Co2HfSi2 in I4/mmm by GGA-PBEsol → formation energy -0.84 eV atom⁻¹